First-principles data

Calculations on (Mg, Ti)-codoped w-GaN with Mg on 8.33% and Ti on 8.33% of cation sites ((0001) thin film under -2% biaxial strain, one quasirandom Ga40Mg4Ti4N48 supercell) with PBEsol (remark: not checked against measurements) yield a lattice constant a of 3.145 Å and a lattice constant c of 5.247 Å.
Calculations on a Zr atom (bonded to 3 N and 5 C) of intact adsorbed ZrCp(NMe2)3 on bare (111)-oriented rhodium surface (1.01 nm⁻² coverage) with RPBE ΔSCF on r2SCAN+rVV10 geometries (remark: not checked against measurements; less sure for a transition metal in a compound) yield a core-level Zr 3d5/2 binding-energy shift (relative to Zr bonded to 3 N and 5 C in gaseous ZrCp(NMe2)3, after adding the adsorbate-free surface's work function) of 0.15 eV.
With r2SCAN, we obtain for the C_O–N_O pair in bixbyite In2O3 (charge +3, C1 symmetry, atom: the defect's N, with 1 C and 3 In as neighbours) a single-atom (Einstein) wavenumber (stiffest axis, with all other atoms held) of 1050 cm-1, a single-atom (Einstein) wavenumber (middle axis, with all other atoms held) of 656 cm-1 and a single-atom (Einstein) wavenumber (softest axis, with all other atoms held) of 393 cm-1.
With B2GP-PLYP-D3(BJ)//ωB97X-D3(BJ), we obtain for the loss of OH from MoF(OH) to give MoF in the gas phase (remark: not checked against measurements) a bond dissociation energy at 0 K of 4.24 eV.
Calculations on Sb_Al in alpha-Al2O3 (charge +1, spin 1/2, about C3 symmetry, nucleus: Sb with 6 O at 2.03 to 2.11 Å, part of the defect and with the most spin) with HSE06 (remark: this charge is never the stable one; the isotropic part lacks core polarization) yield an isotropic ¹²¹Sb hyperfine coupling a of 17241 MHz and an axial ¹²¹Sb hyperfine coupling b (A∥ = a + 2b) of 52.0 MHz.
With optB88-vdW//r2SCAN+rVV10, we obtain for an inhibitor layer of 2,2,6,6-tetramethyl-3,5-heptanedione (enol) (bound by Hthd → C11H19O2* + ½ H2) on bare Mo(110) (1.54 nm² cell) (remark: r2SCAN+rVV10 missed its lab check on layers' densities and losses) a saturation coverage (until sites run out or further molecules gain over 2.0 eV less than the first) of 2.0 molecules per nm².
Calculations on La_Hf in baddeleyite-type HfO2 (charge +1, spin 1, about C1 symmetry, nucleus: O with 2 Hf at 2.04 to 2.22 Å, 1 O at 2.29 Å and 1 La at 2.34 Å, with the most spin, mean of 2 alike) with HSE06 (remark: a lower, rearranged state exists) yield an isotropic ¹⁷O hyperfine coupling a of -30.2 MHz, an axial ¹⁷O hyperfine coupling b (A∥ = a + 2b) of -40.5 MHz, a quadrupole coupling eQVzz/h of ¹⁷O of -8.59 MHz, a field-gradient asymmetry η of 0.21, a net spin on the atom (in its Voronoi cell) of 0.502 electrons and a net s spin on the atom (in its PAW sphere) of 0.011 electrons.
With r2SCAN+rVV10, we obtain for the reaction Si-N + H2O → Si-OH + H-N of one molecule with one Si-N bond in hydrogenated amorphous silicon carbonitride (SiCN:H) with 21% H (modelled as Si46N32C26H28) (at one 1.81 Å bond picked as typical, with the attacked Si bonded to 3 N and 1 C, and the leaving N to 3 Si at angles of 113° and 121° to the bond) (remark: this method missed its lab check on reaction energies; the glass is a bond-switching model; other bonds change too; this glass's gap and easiest reactions may be those of defects) a reaction energy (from the free gas and the empty glass, negative if favourable) of 0.98 eV.
Calculations on interstitial Cl in a stack of orthorhombic Hf0.5Zr0.5O2 between TiN(111) electrodes with 5.6 more O per nm² (separation of 1.5 Å from the electrode's top atomic plane facing interface 1, areal concentration 6.3×10¹³ cm⁻²) with PBEsol (remark: one site in one model; the defect moves or rebonds away from this site; the oxide holds a little charge at the Fermi level; only its sign was checked against measurements) yield a shift of the electron barrier (positive if the effective work function rises) of -0.04 eV.
With a collision-limit estimate on CCSD(T)//PBE0-D3(BJ), we obtain for the gas-phase reaction AlCl2(OH) → AlCl(OH) + Cl (remark: not checked against measurements) a log10 of an upper bound on the high-pressure rate constant in s⁻¹ (200 °C) of -36.8, a log10 of an upper bound on the high-pressure rate constant in s⁻¹ (300 °C) of -27.5 and a log10 of an upper bound on the high-pressure rate constant in s⁻¹ (400 °C) of -20.9.
Calculations on TiI on the Si-terminated (111) surface of C54-phase TiSi2 with r2SCAN+rVV10//rev-vdW-DF2 (remark: the same calculation in rev-vdW-DF2 missed its lab check) yield a formation energy (against Ti(s), HI(g) and H2(g)) of -2.57 eV.
With HSE06 ΔSCF on r2SCAN geometries, we obtain for a Zn atom (neighbours O at 1.89 and 1.98 Å; H at 1.69 and 1.73 Å; nearest metal Zn at 2.95 Å; 1.69 Å from the defect) at an O vacancy holding two H (charge 0; as two H on metals; the missing O was bonded to 1 Ga and 2 Zn; nearest metals Zn at 1.7 Å, Ga at 2.2 Å, Zn at 2.6 Å, Zn at 3.3 Å and Ga at 3.7 Å) in amorphous InGaZnO4 of low density (5.53 g/cm³) (remark: not checked against measurements; a learned potential made the glass; includes a lasting rearrangement of the glass) a core-level Zn 2p binding-energy shift (relative to its element's mean in the defect-free film) of 0.08 eV.